formula  case  theory  remark  standard Gibbs energy change at 25 °C [kJ/mol]
conversion of singlet distorted octahedral [MoO₂Cl(OH)(H₂O)₂] to singlet trigonal bipyramidal [MoO₂Cl(OH)(H₂O)] in aqueous solution  reaction balanced with liquid water  PBE0-D3(BJ)/SMD//B3LYP-D4 with no outer waters  not checked against measurements  4.7
aqueous conversion of [WO(C3H4O3)(OH)2(H2O)] (distorted octahedral, singlet, ligand bound by 1 alcohol O and 1 carboxyl O) to [WO2(C3H5O3)(OH)(H2O)] (octahedral, singlet, ligand bound by 1 alcohol OH and 1 carboxyl O, protonated at coordinated alcohol O)  balanced by liquid water; ligand, in any protonation state: L-lactate  LC-ωPBE-D3(BJ)/SMD//B3LYP-D4 with no outer waters  not checked against measurements  12.1
aqueous conversion of [Co(CO3)(H2O)4] (distorted octahedral, quartet, ligand bound by 2 O) to [Co(CO3)(H2O)3] (trigonal bipyramidal, quartet, ligand bound by 2 O)  balanced by liquid water; ligand, in any protonation state: carbonate  PBE0-D3(BJ)/SMD//B3LYP-D4 with no outer waters  not checked against measurements  6.3
aqueous conversion of [Cu(SO4)(H2O)3]⁻ (roughly tetrahedral, singlet, ligand bound by 1 sulfuryl O) to [Cu(SO4)(H2O)2]⁻ (T-shaped, singlet, ligand bound by 1 sulfuryl O)  balanced by liquid water; ligand, in any protonation state: sulfate  PBE0-D3(BJ)/SMD//B3LYP-D4 with no outer waters  not checked against measurements  -4.3